First-principles data

Formula & Space group & System & Theory & Remark & Result \\
\hline
ordered Cd$_{0.875}$Zn$_{0.125}$S & #44 & neutral vacancy on the sulfur sublattice (V$_{S}$) (next to 5 Cd and 1 Zn), supercell of 32 atoms & HSE06 & - & calculated widest DOS gap near the Fermi level E$_{F}$ 0.749 eV; calculated electronic gap between occupied and empty levels 0.749 eV \\
hexagonal TaB$_{2}$ & - & antimony substitutional on tantalum (Sb$_{Ta}$), 6.25% Sb substitution & HSE06 & - & average DOS within approximately ±0.4 eV of the Fermi level 0.276 states/eV per atom \\
In3Ga3P2As4 & P3m1 & neutral P-on-Ga antisite (site 3 of 3), 48-atom cell, from the pure elements & r²SCAN+D3(BJ)-ATM & doubtful & E$_{f}$ 2.36 eV \\
Sc$_{4}$TiAs$_{5}$ & - & (100)-oriented film, ≈8-Å-thick layer, film plane {310} in the underlying cubic frame & PBEsol & - & average DOS within approximately ±0.2 eV of the Fermi level 0.412 states/eV per atom \\
Ta$_{7}$MoSi$_{4}$ & #5 & pair arrangement: intermediate & r2SCAN & - & shortest Mo–Mo distance 3.313 angstrom \\
Cu$_{3}$Zn & #139 & gold substitutional on copper (Au$_{Cu}$) (site 2 of 2), substituted fraction x = 1/24 & r2SCAN & - & average DOS within approximately ±0.4 eV of the Fermi level 0.264 states/eV per atom \\
CaIrNiP$_{2}$ & #119 & carbon substitutional on phosphorus (C$_{P}$), substituted fraction x = 1/10 & LDA & - & average DOS within approximately ±0.4 eV of the Fermi level 0.499 states/eV per atom \\
BaSrPbV$_{2}$O$_{8}$ & #160 & - & HSE06 & - & formation energy -2.64 eV atom⁻¹ \\